Calculated properties

formula  system  functional  remark  quadrupole coupling C_Q of ⁶⁷Zn [MHz]
InGaZnO4 (amorphous, quench rate = 3 K/ps)  Zn atom (bonded to 4 O; 3.49 Å from the defect) at interstitial H (charge -1; as a hydroxyl; nearest metals Ga at 2.2 Å, In at 2.5 Å, Zn at 2.6 Å, Ga at 2.7 Å and Ga at 2.8 Å)  LAK on r2SCAN geometries  such values missed their lab check; a learned potential made the glass; it may ionize in a larger cell; metals trap two of the electrons, and in HSE06 such forms are almost never as stable as charge +1; includes a lasting rearrangement of the glass; the sign means little, as η is near 1  31.1